First-principles data

Crystal, Case, Method, Remark, Result
defect complex of an oxygen vacancy and an added fluorine atom near the a-Al2O3/a-SiO2 heterointerface, 1.2 Å from interface 2 on the amorphous Al2O3 side, hybrid DFT (HSE06), one site in one model; a lower structure may be missing; not checked against measurements, "ΔE_pass relative to F2 molecules, EF at mid-gap of a-Al2O3 (negative = exothermic) -4.39 eV; passivation reaction energy with HF as source and 1/2 H2 as by-product, EF at mid-gap of amorphous Al2O3 (negative if exothermic) -1.48 eV"
"vacancy on an O site with F incorporated, near the interface of SiO2 on Si(001) (structure model 3)", 0.3 Å from interface 1 on the Si side, hybrid DFT (HSE06), one site in one model; not checked against measurements, "E(products) − E(reactants) for passivation by atom exchange with molecular F2, with εF at silicon midgap -3.83 eV; reaction energy for passivation by HF with release of 1/2 H2 (EF at Si mid-gap, negative = exothermic) -0.92 eV"
defect complex of an oxygen vacancy and an added fluorine atom near the a-HfO2/a-SiO2 heterointerface, 5.5 Å from interface 1 on the amorphous SiO2 side, hybrid DFT (HSE06), one site in one model; not checked against measurements, "ΔE_pass relative to F2 molecules, EF at mid-gap of a-HfO2 (negative = exothermic) -3.49 eV; passivation reaction energy with HF as source and 1/2 H2 as by-product, EF at mid-gap of amorphous HfO2 (negative if exothermic) -0.58 eV"
O vacancy with added 2 F near the interface of SiO2 on Si0.75Ge0.25(110) strained to Si, 0.3 Å from interface 1 on the amorphous SiO2 side, DFT (r2SCAN), one site in one model; not checked against measurements, "passivation reaction energy relative to F2 molecules, with the Fermi level at Si0.75Ge0.25 midgap (negative if exothermic) -8.39 eV; passivation reaction energy (negative if exothermic) from 2 HF, releasing H2 (Fermi level at mid-gap of Si0.75Ge0.25) -2.75 eV"